Computed values

At the r²SCAN+D3(BJ)+SOC level, ZrICl (space group No. 2) (remark: doubtful: it includes the strain energy of another functional's geometry) shows a total energy with respect to the C2/m-ordered phase of 14.79 meV/atom.